Q: What does RPBE give for B1 C2 Hg3 Ru9 (space group P-3m1, No. 164)?
A: The density of states within about 0.4 eV of the Fermi energy is 1.099 states/eV per atom, the spin polarization P close to the Fermi level is -16.00 % and the largest local spin magnetic moment μ_spin is 0.313 Bohr magnetons.

Q: What does r²SCAN give for ordered TiSi0.5Ge0.5 (space group Pmmm, No. 47)?
A: The density of states within about 0.4 eV of the Fermi energy is 0.569 states/eV per atom.

Q: What does r2SCAN+SOC give for Ta_Ti in FeB-type titanium monosilicide (6.25% Ta) (remark: doubtful: the average over energy may be far from the value at the Fermi level itself, and can even change the other way)?
A: The density of states within about 0.4 eV of the Fermi energy is 0.376 states/eV per atom.

Q: What does GGA-PBEsol give for C_F in silver subfluoride (Ag2F) (11.1% C)?
A: The density of states within about 0.4 eV of the Fermi energy is 0.241 states/eV per atom.

Q: What does r²SCAN give for O_N in rock-salt titanium(III) nitride (1 in 16)?
A: The density of states within about 0.4 eV of the Fermi energy is 0.396 states/eV per atom.

Q: What does GGA-PBEsol give for Ba1 Ge5 (space group Imma, No. 74)?
A: The density of states within about 0.4 eV of the Fermi energy is 0.283 states/eV per atom.

Q: What does r²SCAN give for Hf1 O4 V1 (space group P2_1/c, No. 14)?
A: The density of states within about 0.4 eV of the Fermi energy is 0.379 states/eV per atom, the spin polarization P close to the Fermi level is 99.96 % and the largest local spin magnetic moment μ_spin is 0.842 Bohr magnetons.

Q: What does DFT-LDA give for Hf substituting for Ti in Ti2Nb3N5 (space group P-6m2) (16.7% Hf)?
A: The density of states within about 0.4 eV of the Fermi energy is 0.429 states/eV per atom.

Task: estimate the RPBE result for Si4 Ta1 Ti2 V1 (space group Pmm2, No. 25).
Answer: density of states within about 0.4 eV of the Fermi energy 0.574 states/eV per atom

Task: estimate the GGA-PBEsol result for Fe3NiP2 (space group Pmn21).
Answer: density of states within about 0.4 eV of the Fermi energy 0.707 states/eV per atom, spin polarization P close to the Fermi level -44.01 % and largest local spin magnetic moment μ_spin 1.592 Bohr magnetons

Task: estimate the r2SCAN+D3(BJ) result for O substituting for N (next to 3 Hf and 3 Nb) in Hf3ZrNb4N8 (space group P-6m2) (1 in 16).
Answer: density of states within about 0.4 eV of the Fermi energy 0.345 states/eV per atom

Q: What does SCAN give for Cd_In in ordered In0.5Ga0.5Sb0.5As0.5 (space group R3m, No. 160) (1 in 7) (remark: doubtful)?
A: The density of states within about 0.4 eV of the Fermi energy is 0.147 states/eV per atom.

Task: estimate the GGA-PBEsol result for IrPt (space group R-3m).
Answer: density of states within about 0.4 eV of the Fermi energy 1.296 states/eV per atom

Task: estimate the AM05 result for As_Si (site 3 of 3) in ordered Zr0.25Ti0.75Si (space group Cmc2_1, No. 36) (1 in 16).
Answer: density of states within about 0.4 eV of the Fermi energy 0.418 states/eV per atom

Q: What does GGA-PBEsol give for Pt_Cu (6-fold site) in Cu5 Lu1 (space group F-43m, No. 216) (1 in 20)?
A: The density of states within about 0.4 eV of the Fermi energy is 0.453 states/eV per atom.

Q: What does revPBE give for ordered Zr0.5Ti0.5Pb (space group Pmma, No. 51)?
A: The density of states within about 0.4 eV of the Fermi energy is 0.642 states/eV per atom.